Calculated properties

Calculations on gaseous InMe2 (name: dimethylindium) with ωB97M-V without VV10//ωB97X-D3(BJ) yield a permanent electric dipole moment of 0.15 D. With ωB97X-D3(BJ), we obtain for gaseous TaBr4I a magnitude of the dipole moment of 0.40 D. Calculations on gaseous RhCp(CO)(NCMe) (name: (acetonitrile)(carbonyl)(cyclopentadienyl)rhodium) with ωB97M-V without VV10//ωB97X-D3(BJ) yield a permanent electric dipole moment of 5.96 D. With ωB97M-V without VV10//ωB97X-D3(BJ), we obtain for gaseous W(CO)5(CNMe) (name: pentacarbonyl(methyl isocyanide)tungsten) a permanent electric dipole moment of 6.44 D. Calculations on gaseous WO2Et2 (name: diethyldioxotungsten) with ωB97M-V without VV10//ωB97X-D3(BJ) yield a permanent electric dipole moment of 4.39 D. Calculations on gaseous Zr(MeCp)(NEtMe)3 with PBE0-D3(BJ) yield a permanent electric dipole moment of 0.56 D, a HOMO level of -5.50 eV, a calculated ε_LUMO − ε_HOMO of 5.23 eV, a ZPVE of 1160.0 kJ mol⁻¹, a S°(298 K) of 699 J/(mol K) and a harmonic IR peak position of the most intense band of 2958 1/cm. Calculations on an isolated pair of neutral Ar and Xe atoms (lowest electronic state found, positive if the Xe end is positive) with scalar-relativistic r2SCAN yield a dipole moment with the atoms 0.6 Å apart of -1.41 D, a dipole moment with the atoms 0.7 Å apart of 0.70 D, a dipole moment with the atoms 0.8 Å apart of 0.38 D, a dipole moment with the atoms 0.9 Å apart of -0.84 D, a dipole moment with the atoms 1 Å apart of -1.11 D and a dipole moment with the atoms 1.1 Å apart of -1.11 D. With scalar-relativistic r2SCAN, we obtain for an isolated system of one neutral manganese atom and one neutral bismuth atom (for the lowest state found, signed by the polarity of the bismuth end) a dipole moment with the atoms 0.35 Å apart of -1.58 D, a dipole moment with the atoms 0.4 Å apart of 1.03 D, a dipole moment with the atoms 0.45 Å apart of 2.51 D, a dipole moment with the atoms 0.5 Å apart of 3.56 D, a dipole moment with the atoms 0.6 Å apart of 3.87 D and a dipole moment with the atoms 0.7 Å apart of 0.30 D. Calculations on gaseous RuOF4 (name: tetrafluorooxoruthenium) with ωB97M-V without VV10//ωB97X-D3(BJ) yield a permanent electric dipole moment of 2.31 D. Calculations on gaseous Ti(CH3N(CH3)NH)Cl3 with ωB97X-D3(BJ) yield a magnitude of the dipole moment of 6.47 D. Calculations on gaseous SnMeCl (name: chloro(methyl)tin) with ωB97M-V without VV10//ωB97X-D3(BJ) yield a permanent electric dipole moment of 2.90 D. With ωB97M-V without VV10//ωB97X-D3(BJ), we obtain for gaseous Si(NH2)(NMe2) (name: amido(dimethylamido)silicon) a permanent electric dipole moment of 1.95 D.